First-principles data

When a N interstitial in 3C-silicon carbide in F-43m (3C polytype, charge +2, spin 1/2, about C2v symmetry, nucleus: C with 4 Si at 1.83 to 1.90 Å, 2.72 Å from the atom with the most spin, mean of 4 alike) is calculated with DD-PBE0 on HSE06 geometries, the isotropic ¹³C hyperfine coupling a is 7.52 MHz, the axial ¹³C hyperfine coupling b (A∥ = a + 2b) is 2.27 MHz and the net spin on the atom (in its Voronoi cell) is 0.018 electrons.

We ran HSE06 on an Al substitutional in cubic diamond (carbon) (charge +1, spin 1, about C3v symmetry, nucleus: C with 4 C at 1.49 to 1.56 Å, 1.49 Å from the atom with the most spin, mean of 3 alike) (remark: probably depends on the cell's size) and found that its isotropic ¹³C hyperfine coupling a is -4.74 MHz, its axial ¹³C hyperfine coupling b (A∥ = a + 2b) is 1.31 MHz, its net spin on the atom (in its Voronoi cell) is 0.011 electrons, its net s spin on the atom (in its PAW sphere) is -0.001 electrons and its net p spin on the atom (in its PAW sphere) is 0.006 electrons.

We ran DD-PBE0 on HSE06 geometries on an Al–C defect pair (Al_Si–C_Si) in quartz (silicon dioxide) in P3221 (charge 0, spin 1/2, about C1 symmetry, nucleus: C with 3 O at 1.24 to 1.30 Å, part of the defect, 2.52 Å from the atom with the most spin) and found that its isotropic ¹³C hyperfine coupling a is -0.07 MHz, its axial ¹³C hyperfine coupling b (A∥ = a + 2b) is 0.99 MHz and its net spin on the atom (in its Voronoi cell) is -0.002 electrons.